Within LAK on r2SCAN geometries, an O atom (neighbours Ga at 1.79 Å (which has 4 O), Ga at 1.92 Å (5 O), In at 2.23 Å (4 O); 3.41 Å from the defect) at an O vacancy with one H 3.9 Å away (charge 0; as H on metal; the missing O was bonded to 1 In, 2 Ga and 1 Zn; the metals nearest to the vacant site are In at 2.0 Å, Zn at 2.3 Å, Zn at 2.4 Å, In at 2.6 Å and Zn at 3.5 Å) in low-density non-crystalline InGaZnO4 (mass density 5.24 g/cm³) (remark: a learned potential made the glass; it may ionize in a larger cell; this form is never the stable one in HSE06) is found to have a site-projected s spin magnetisation (PAW sphere) of 0.005 electrons and a p component of the local spin magnetization in the PAW sphere of 0.035 electrons.
Within HSE06 on r2SCAN geometries, an O atom (neighbours Ga at 1.92 Å (which has 5 O), Zn at 1.96 Å (4 O), In at 2.09 Å (4 O); 2.94 Å from the defect) at an O vacancy with one H 3.5 Å away (charge 0; as H on metal; the missing O was bonded to 3 In; the metals nearest to the vacant site are In at 2.0 Å, In at 2.3 Å, In at 2.5 Å, In at 2.8 Å and Zn at 3.4 Å) in non-crystalline In–Ga–Zn oxide with [In]:[Ga]:[Zn] = 5:1:6 (remark: a learned potential made the glass; it may ionize in a larger cell; this form is never the stable one in HSE06) is found to have a site-projected s spin magnetisation (PAW sphere) of 0.004 electrons and a p component of the local spin magnetization in the PAW sphere of 0.043 electrons.
Within HSE06 on r2SCAN geometries, a Ga atom (neighbours O at 1.80, 1.83 and 1.90 Å; H at 1.67 Å; nearest metal Ga at 3.15 Å; 1.67 Å from the defect) at an O vacancy holding one H (charge 0; as H on metal; the missing O was bonded to 2 Ga and 1 Zn; nearest metals Ga at 2.0 Å, Zn at 2.0 Å, Ga at 2.1 Å, Ga at 3.4 Å and Zn at 3.9 Å) in non-crystalline In–Ga–Zn oxide with [In]:[Ga]:[Zn] = 1:3:2 (remark: a learned potential made the glass; this form is never the stable one in HSE06) is found to have a site-projected s spin magnetisation (PAW sphere) of 0.007 electrons, a p component of the local spin magnetization in the PAW sphere of 0.010 electrons and a n_d↑ − n_d↓ in the atom's PAW sphere of 0.003 electrons.
An O atom (neighbours In at 2.12 Å (which has 5 O), In at 2.13 Å (3 O), Zn at 2.19 Å (5 O), In at 2.23 Å (6 O); 2.92 Å from the defect) at an O vacancy with one H 2.7 Å away (charge 0; as H on metal; the missing O was bonded to 3 In; the metals nearest to the vacant site are In at 1.7 Å, Zn at 2.4 Å, In at 2.5 Å, Zn at 2.5 Å and Zn at 3.2 Å) in amorphous ternary oxide containing indium and zinc in a mole ratio of 2 to 1 was studied in LAK on r2SCAN geometries (remark: a learned potential made the glass; the structure isn't a minimum in HSE06; it may ionize in a larger cell; this form is never the stable one in HSE06), where its site-projected s spin magnetisation (PAW sphere) equals 0.003 electrons and its p component of the local spin magnetization in the PAW sphere equals 0.039 electrons.